- CaAuBi (space group F-43m): r2SCAN meta-GGA (remark: another defect is cheaper) minimum site-exchange energy of two unlike atoms 2.95 eV